Computed values

formula; space group; case; functional; remark; maximum zone-center phonon frequency (no LO-TO splitting) [cm-1]
Nb5V2; R-3m; -; MACE-MPA-0 (machine-learned potential); without LO-TO splitting; 226
CaHOF; R3m; under biaxial strain of +1.6% in the (0001) plane; vdW-DF3-opt2; without LO-TO splitting; 3477
Nb2MnO6; C2/m; -; HSE06; without LO-TO splitting; 880
AgCuBeGeS4; I-4; -; MACE-MPA-0 (machine-learned potential); without LO-TO splitting; 481
AuCsTe; Cmcm; -; BEEF-vdW; without LO-TO splitting; 171
SnNi2Zr2; Cmmm; -; PBEsol; without LO-TO splitting; 258
PtS2Cl6; P-1; at 6 GPa; r2SCAN+D3(BJ); without LO-TO splitting; 502
ordered Mg0.5Zn0.5S; Pmn21; -; r2SCAN; without LO-TO splitting; 378
PtCo2Fe; P4/mmm; -; SevenNet-l3i5 (machine-learned potential); without LO-TO splitting; 240
ordered TaW0.5Mo0.5P2; P3m1; -; PET-OMAD-S (machine-learned potential); without LO-TO splitting; 437
AgY2Sc; P4/mmm; -; PET-MAD-S 1.6 (machine-learned potential); without LO-TO splitting; 173
SrRuCuSi2; I-4m2; -; PBEsol; without LO-TO splitting; 356
BaPb2V6O18; C2; +3% shear strain between [001] and [010]; PBEsol; without LO-TO splitting; 965
SnFBr; C2/m; at 2 GPa; r2SCAN+rVV10; without LO-TO splitting; 303
Nb6SnBi; Pm-3; -; HSE06; without LO-TO splitting; 228
CdRbSbF6; P312; -; SevenNet-0 (machine-learned potential); without LO-TO splitting; 396
ordered Cd0.6Zn0.4S0.2Te0.8; Cm; under biaxial strain of -1.2% in the (010) plane; Stillinger-Weber (force field); without LO-TO splitting; 405
ordered GaTe0.25S0.75; P3m1; under biaxial strain of -2.25% in the (0001) plane; PET-MAD-S 1.6+D3(BJ) (machine-learned potential); without LO-TO splitting; 359
CuAu-type MgIn; -; -; r2SCAN; without LO-TO splitting; 202
Hg2BeMgTe4; I-42m; -; PBEsol; without LO-TO splitting; 421
Sr2SiO4; P21/m; at 4 GPa; r2SCAN; without LO-TO splitting; 950
SnCdAg2STe3; Cm; [010] axis strained uniaxially by -2%; r2SCAN; without LO-TO splitting; 295
PbZnTi2; P4/mmm; at the lattice parameters of Ti2ZnGa; HSEsol; without LO-TO splitting; 360
ordered Sn0.5Ge0.5Se2; C2/m; under biaxial strain of -1.5% in the (100) plane; BEEF-vdW; without LO-TO splitting; 266
MgAgEu2; Amm2; -; r2SCAN; "doubtful: it relaxed to a cell whose proportions differ from the given one's by over 8%; without LO-TO splitting"; 211
Ta3WC4; Amm2; -; PET-OMAD-S (machine-learned potential); without LO-TO splitting; 740
Al2Ge; P-3m1; -; LDA; without LO-TO splitting; 242
In2ZnLaMg; I-4m2; -; PET-MAD-S 1.6 (machine-learned potential); without LO-TO splitting; 244
NaAlSnTeSe3; P1; at 2 GPa; r2SCAN; without LO-TO splitting; 390
PtN2O2; R-3m; at 3 GPa; rVV10; without LO-TO splitting; 2323
Co2CsP2; I4/mmm; -; PET-OMat-S (machine-learned potential); without LO-TO splitting; 376
GaBrI2; P-1; at 2 GPa; SevenNet-0+D3(BJ) (machine-learned potential); without LO-TO splitting; 289